Simulation summary

We ran hybrid DFT (HSE06) on the C vacancy near the interface of a SiO₂ layer on 4H-SiC(11-20) (4-fold Si-coordinated site in 4H-SiC, 0.7 Å away from interface 1) (remark: one site in one model; the defect moves or rebonds away from this site; includes a wider rearrangement of the stack; this method missed its lab check; includes rebonding) and found that its ε_vert(+1 → 0) − E_VBM of 4H-SiC is 3.33 eV, its reorganisation energy released in charge state 0 after vertical charge transition from +1 is 1.94 eV and its configuration-coordinate difference ΔQ between the +1 and 0 charge states is 21.7 amu^½ Å.